Formula & Symmetry & Case & Method & Remark & Result \\
\hline
Ti$_{4}$C$_{2}$SbP (11-20) surface & P-6m2, no. 187 & slab thickness = 4.8 Å & GGA-PBEsol & - & density of states within about 0.2 eV of the Fermi energy 0.589 states/eV per atom \\
TaTi$_{2}$O$_{6}$ (11-20) surface & P-31m, no. 162 & slab thickness = 5.0 Å & GGA-PBEsol & - & density of states within about 0.2 eV of the Fermi energy 0.249 states/eV per atom; electron spin polarization in an energy window around E$_{F}$ 61.64 %; largest atomic spin magnetic moment 0.308 μB \\
Ag$_{3}$Cu$_{7}$ (1 1 0) surface & P4/mmm, no. 123 & slab thickness = 4.0 Å & r²SCAN & doubtful & density of states within about 0.2 eV of the Fermi energy 0.267 states/eV per atom \\
NiCu$_{2}$Al & I4/mmm, no. 139 & - & vdW-DF2 & - & density of states within about 0.2 eV of the Fermi energy 0.410 states/eV per atom; ⟨v$_{F}$⟩ 7.363 10⁵ m/s \\
HfB & Cmcm & - & r2SCAN+SOC & - & density of states within about 0.2 eV of the Fermi energy 0.424 states/eV per atom; ⟨v$_{F}$⟩ 5.119 10⁵ m/s \\
TiMn$_{2}$Pt$_{3}$ (0 1 0) surface & Cmmm, no. 65 & slab thickness = 5.9 Å & GGA-PBEsol & not the ground state; doubtful & density of states within about 0.2 eV of the Fermi energy 0.747 states/eV per atom \\
MgSc$_{3}$Ir$_{2}$ (1 1 0) surface & P4/mmm, no. 123 & slab thickness = 6.6 Å & r2SCAN+SOC & doubtful & density of states within about 0.2 eV of the Fermi energy 0.822 states/eV per atom \\
NbRu$_{3}$Ge$_{2}$ (1 0 1) surface & P4/mmm, no. 123 & slab thickness = 5.7 Å & mBEEF & - & density of states within about 0.2 eV of the Fermi energy 0.662 states/eV per atom \\